Simulation summary

We ran r2SCAN meta-GGA on monoclinic BaPbHgO₂Cl₂ (space group Cm) and found that its Θ_D (elastic) is 174.4 K. When Sc2Ir2Al (space group Immm) is calculated with GGA-PBEsol, the Θ_D (elastic) is 292.7 K.